[LDA] BaTiO3 (space group No. 221), on the lattice of PbTiO3: bulk modulus = 238 GPa; vs expt.: unstrained BaTiO3 (cubic perovskite, Pm-3m): bulk modulus 200 GPa
[PBE] Ga2Al2PN3 (space group No. 38), Ama2 order: volume = 13.4 Å³/atom
[revTPSS] zinc-blende Sn0.5Ge0.5: formation energy = 0.02 eV/atom
[PBE+D3(BJ)] AuAgSn3 (space group No. 5): calculated band gap = 0.00 eV
[PBE] W3Mn (space group No. 166): density of states within about 0.2 eV of the Fermi level = 0.805 states/eV per atom, mean Fermi velocity = 4.508 10⁵ m/s, spin polarisation near the Fermi level = 38.94 %, largest spin moment on one atom = 1.519 μB
[EAM (force field)] TaWAl10 (space group No. 149), -1.2% uniaxial strain along [11-20]: energy relative to the unstrained cell = 0.486 meV/atom, uniaxial stress, positive in tension = -0.817 GPa
[rev-vdW-DF2] LaCoO2S (space group No. 25): density = 5.859 g/cm³, mean distance to the nearest neighbour = 2.081 Å, lattice constant a = 3.411 Å, lattice constant b = 3.695 Å, lattice constant c = 5.889 Å, mean distance from the La site to its 8 nearest neighbours = 2.627 Å
[PBE] Ni6AlGe (space group No. 123), +2.4% shear strain between [001] and [110]: density of states within about 0.2 eV of the Fermi level = 0.828 states/eV per atom, spin polarisation near the Fermi level = -39.21 %, largest spin moment on one atom = 0.189 μB, energy relative to the unstrained cell = 2.335 meV/atom, shear stress = 2.758 GPa
[SevenNet-l3i5 (machine-learned potential)] MoPt2Ni3Si6 (space group P4mm): elastic constant C11 = 181.1 GPa, elastic constant C12 = 191.1 GPa, elastic constant C13 = 161.9 GPa, elastic constant C33 = 346.4 GPa, elastic constant C44 = 67.16 GPa
[PBE+D3(BJ)] LiAsO2 (space group No. 166): calculated smallest direct gap = 1.568 eV
[PET-OMAD-S (machine-learned potential)] InN, +1.5% biaxial strain in the (0001) plane, other dimensions held: lowest optical phonon at the zone centre (negative if imaginary) = 81.73 cm⁻¹
[PBE] ordered In0.5Ga0.5Se, two-dimensional (2D) nanosheet: lattice constant a = 3.938 Å, mean distance to the nearest neighbour = 2.592 Å, height between the outermost atoms = 5.125 Å